H interstitial defect near the Al$_2$O$_3$–Al$_{0.25}$Ga$_{0.75}$N(0001) interface, 5.0 Å into the Al0.25Ga0.75N from interface 2, the N face, (000-1), of Al0.25Ga0.75N against Al2O3, bonded to 1 Ga + 1 N at charge +1, bonded to 1 Al + 2 Ga at charge -1
functional: r2SCAN meta-GGA
remark: one site in one model; the same calculation in HSE06 missed its lab check
+1/-1 trap level above the Al$_{0.25}$Ga$_{0.75}$N valence band edge: 2.30 eV